DFT results

Formula; Symmetry; Case; Method; Remark; Result
KYSeTe; R3m; -; PET-MAD-S 1.6 (machine-learned potential); -; volume 32 Å³ per atom
RuGe2; C2/m; pressurized to 10 GPa; DFT-PBEsol; -; volume 14 Å³ per atom
In2Al5N4As3; R3m; -; DFT (LDA); -; energy of formation -0.8 eV per atom
MoIr; P4/mmm; keeping the VIr lattice; DFT-r2SCAN; without LO-TO splitting; top optical phonon 219 cm⁻¹